First-principles data

formula & system & theory & remark & initial-state O 1s binding-energy shift (relative to its element's mean in the defect-free film) [eV] & initial-state O 1s binding-energy shift (relative to the same atom without the defect) [eV] \\
\hline
amorphous InGaZnO₄ & O atom (bonded to 2 Ga and 1 Zn; 3.55 Å from the defect) at an O vacancy holding one H (charge +1; as H on metal; the missing O was bonded to 1 Ga and 2 Zn; nearest metals Zn at 1.9 Å, Zn at 2.1 Å, Ga at 2.1 Å, Zn at 2.8 Å and In at 3.3 Å) & r²SCAN & not checked against measurements; a learned potential made the glass; includes a lasting rearrangement of the glass; without the cell's charged background, about 0.2 eV higher per unit of positive charge; with the core hole its sign may differ & 0.08 & 0.06 \\